4H-SnS2, ultrathin sheet, layer count 2 by DFT (LDA) -> IP 6.82 eV; vs observed: SnS2 (P-3m1): ionisation energy 6.44 eV (single crystal, 300 K, slight surface contamination, possible band bending, XPS)